{"formula": "NaYVO4", "sg": "P-42_1m, #113", "xc": "r2SCAN+U", "volumetric mass density [g/cc]": 4.45, "energy above the lowest-energy combination of other phases [meV/atom]": 24}
{"formula": "BaTiSe3", "sg": "Pna2_1, #33", "xc": "r2SCAN", "volumetric mass density [g/cc]": 5.31, "energy above the lowest-energy combination of other phases [meV/atom]": 3, "cohesive energy [eV/atom]": 4.62, "D(E_F) [per eV per atom]": 0.04}
{"formula": "MgMnPF", "sg": "P4/nmm, #129", "xc": "r2SCAN", "volumetric mass density [g/cc]": 2.98, "energy above the lowest-energy combination of other phases [meV/atom]": 223, "cohesive energy [eV/atom]": 3.92, "D(E_F) [per eV per atom]": 0.08}
{"formula": "alpha-Cu2As2O7", "experiment": "Cu2As2O7 (monoclinic): density 4.67 g/cm³", "xc": "r2SCAN", "volumetric mass density [g/cc]": 4.67, "energy above the lowest-energy combination of other phases [meV/atom]": 1, "cohesive energy [eV/atom]": 4.15}
{"formula": "Li7Pb2", "sg": "P-3m1, #164", "experiment": "Li7Pb2 (hexagonal, P321): density 4.59 g/cm³ (X-ray density, X-ray diffraction)", "xc": "PBE", "volumetric mass density [g/cc]": 4.57, "energy above the lowest-energy combination of other phases [meV/atom]": -10, "cohesive energy [eV/atom]": 2.23, "D(E_F) [per eV per atom]": 0.232}
{"formula": "KNi2O3", "sg": "R-3m", "xc": "r2SCAN+rVV10", "volumetric mass density [g/cc]": 4.11, "energy above the lowest-energy combination of other phases [meV/atom]": 23, "cohesive energy [eV/atom]": 4.52, "D(E_F) [per eV per atom]": 0.56}
{"formula": "Cr2Al", "sg": "I4/mmm, #139", "experiment": "density 5.633 g/cm³ (X-ray)", "xc": "r2SCAN", "volumetric mass density [g/cc]": 5.42, "cohesive energy [eV/atom]": 3.67, "D(E_F) [per eV per atom]": 0.09}
{"formula": "Zr10Pb3Bi5", "sg": "P-62m, #189", "xc": "r2SCAN", "volumetric mass density [g/cc]": 10.06, "energy above the lowest-energy combination of other phases [meV/atom]": 21, "cohesive energy [eV/atom]": 4.68, "D(E_F) [per eV per atom]": 0.54}